Q: What does r²SCAN give for full-Heusler Fe₂MnGe(100) surface?
A: The surface energy σ is 2.00 J m⁻².

Task: estimate the r2SCAN+rVV10 result for As1 P1 Sn1 Zn1(20-1) surface (Cc).
Answer: surface energy σ 0.88 J m⁻²

Q: What does r2SCAN+rVV10 give for wurtzite InSb(11-20) surface?
A: The surface energy σ is 0.49 J m⁻².

Task: estimate the r²SCAN result for C2 Ho1 W1(102) surface (Pnma).
Answer: surface energy σ 1.98 J m⁻²

Q: What does r²SCAN give for Ag3 Au2 Sn1(0001) surface (R32)?
A: The surface energy σ is 0.79 J m⁻².

Q: What does r²SCAN give for the (11-1) surface of Ca3Si2O7 (P21/c)?
A: The surface energy σ is 0.96 J m⁻².

Task: estimate the r²SCAN result for the (100) surface of Ba3Ag3Zn (C2/m).
Answer: surface energy σ 0.46 J m⁻²

Q: What does r²SCAN give for Rh3 Te2(111) surface (Cmcm) (remark: perhaps lowered by a distortion)?
A: The surface energy σ is 0.89 J m⁻².

Task: estimate the r²SCAN result for the (100) surface of HfZrW4 (F-43m).
Answer: surface energy σ 3.39 J m⁻²

Q: What does r²SCAN give for As1 Nb9 O25(10-1) surface (C2)?
A: The surface energy σ is 0.94 J m⁻².

Q: What does r²SCAN give for chalcopyrite BeGeAs₂(101) surface?
A: The surface energy σ is 0.97 J m⁻².

Task: estimate the r²SCAN result for the (321) surface of W (Im-3m).
Answer: surface energy σ 3.81 J m⁻²
In the lab, W (Im-3m) shows a mean surface energy of 2.8 J/m² (crystal-vapor).

Q: What does r2SCAN+rVV10 give for α-Si₃N₄(21-30) surface (remark: may be polar)?
A: The surface energy σ is 3.17 J m⁻².
Experimentally, Si3N4 (phase not stated) has a mean surface energy of 1.8 J/m² (clean powder surface).

Q: What does r2SCAN+rVV10 give for the (132) surface of Cd5SeS4 (I-4)?
A: The surface energy σ is 0.56 J m⁻².

Task: estimate the r2SCAN+rVV10 result for Cd1 Cu2 S3 Se1 Si1(111) surface (Cm).
Answer: surface energy σ 0.65 J m⁻²

Task: estimate the r2SCAN+rVV10 result for Ca2 Cl1 Cu1 O2(0001) surface (R-3m).
Answer: surface energy σ 0.76 J m⁻²